| Crystal | Symmetry | System | Functional | Ionization potential [eV] |
|---|---|---|---|---|
| CdSnAsSb | Cc | (010) surface, 17.9 Å film | HSEsol | 5.1 |
| zinc-blende BP | F-43m | (110) slab, slab thickness = 9.6 Å | HSE06 | 6.1 |
| AcFI2 | - | iodine-site tellurium (Te(I)) in a sheet, 1 of 18 replaced | HISS | 6.9 |
| MgCu2SiSe3Te | Cm | (010) slab, slab thickness = 16.3 Å | r2SCAN+SOC | 5.5 |
| BeCd2O3 | Cmc21 | (110) surface, 5.0 Å film | HSE12 | 6.3 |
| NaH3O2 | Pbca | two-dimensional crystal, 2-layer stack | HSE06+D3 | 6.6 |
| SrHN | Cmcm | (001) surface, 13.6 Å film | r2SCAN | 2.7 |
| Ag2PbMnCl6 | R-3 | (11-20) surface, 13.3 Å film | BEEF-vdW | 6.4 |
| Cs2CaCl2I2 | I4/mmm | (100) slab, slab thickness = 10.8 Å | GAM | 5.3 |
| YWN3 | Pmc2_1 | (010) slab, slab thickness = 5.9 Å | r2SCAN | 5.5 |
| LaCoC2 | Cc | (010) slab, slab thickness = 5.4 Å | r2SCAN+rVV10 | 2.9 |
| In2SbBi | I-42d | (110) slab, slab thickness = 7.0 Å | PBEsol | 4.4 |